Calculated properties

1. K(100) (Im-3m) on top of NaF(100) (Fm-3m): r2SCAN+rVV10 shortest distance across 3.27 Å, interface dipole 1.00 eV
2. P63/mmc Ti(10-10) on R-3m CuAlO2(01-12): r2SCAN+rVV10 shortest distance across 1.93 Å, interface dipole 0.380 eV
3. TbHg(100) (Pm-3m) on top of 4H SiC(11-20): r2SCAN+rVV10 shortest distance across 2.39 Å, interface dipole -2.05 eV
4. Mo3Te4(01-12) (R-3) on top of RbTmS2(0001) (R-3m): r2SCAN+rVV10 shortest distance across 3.49 Å, interface dipole 3.49 eV
5. NiAl(110) (Pm-3m) on top of CaBr2(110) (Pnnm): r2SCAN+rVV10 shortest distance across 2.77 Å, interface dipole 0.402 eV
6. Au(111) (Fm-3m) on top of ZnTe(111)A (F-43m), fit 4: r2SCAN+rVV10 shortest distance across 2.62 Å, interface dipole 0.189 eV
7. W(110) (Im-3m) on top of ZrO2(001) (P42/nmc), fit 3: r2SCAN+rVV10 shortest distance across 2.04 Å, interface dipole 0.381 eV
8. Pnma Ni3B(010) on Fm-3m Na2Te(111): r2SCAN+rVV10 shortest distance across 2.55 Å, interface dipole 2.23 eV
9. Al(100) (Fm-3m) on top of BaSnO3(100) (Pm-3m), fit 2: r2SCAN+rVV10 shortest distance across 1.80 Å, interface dipole 0.578 eV
10. Pm-3m HoRh(110) on F-43m GaSb(110): r2SCAN+rVV10 shortest distance across 2.49 Å, interface dipole -0.684 eV
11. ScPd3(100) (Pm-3m) on top of CaZrO3(010) (Pnma): r2SCAN+rVV10 shortest distance across 2.04 Å, interface dipole 0.944 eV
12. BaF2(110) (Fm-3m) on top of Cu2O(110) (Pn-3m): r2SCAN+rVV10 shortest distance across 2.08 Å